Simulation summary

| crystal | functional | remark | result |
|---|---|---|---|
| hexagonal NbSe2(0001)/hexagonal YSi2(11-20) junction | r²SCAN+rVV10 | - | separation work 0.899 J m⁻²; minimum distance across the interface d_min 2.88 angstrom; ΔΦ (NbSe2 relative to YSi2) 2.04 eV |
| cubic Na2O(111)/tetragonal CdSiAs2(110) junction | r²SCAN+rVV10 | - | separation work 0.538 J m⁻²; minimum distance across the interface d_min 1.82 angstrom; interface dipole barrier -2.11 eV |
| cubic AlAs(110)/rhombohedral CuGaO2(01-12) junction | r²SCAN+rVV10 with HSE06 band edges | - | barrier height for holes going from AlAs to CuGaO2 0.457 eV; barrier height for electrons going from CuGaO2 to AlAs -0.00338 eV |
| Pbca HfO2(010) on R-3c TeO3(01-12) | r²SCAN+rVV10 | - | separation work 2.94 J m⁻²; minimum distance across the interface d_min 1.90 angstrom; interface dipole barrier -1.58 eV |
| cubic Yb(110)/tetragonal HgCdTe2(112) [zincblende (110)], coincidence cell 2 | r²SCAN+rVV10 with HSE06 band edges | this method failed a lab check: a barrier's change between two metals on one substrate | E_c − E_F at the interface -0.626 eV; E_F − E_v at the interface 1.06 eV |
| cubic YH2(111)/rhombohedral Al4C3(0001) junction | r²SCAN+rVV10 | this method failed a lab check: work of separation | separation work 0.797 J m⁻² |
| cubic ZrO2(110)/cubic Ca2Ta2O7(110) junction | r²SCAN+rVV10 | - | separation work 1.71 J m⁻²; minimum distance across the interface d_min 1.87 angstrom; interface dipole barrier -0.147 eV |
| Ta(110) on CaF2(111) (fluorite structure) | r²SCAN+rVV10 | - | interface spacing 2.31 angstrom |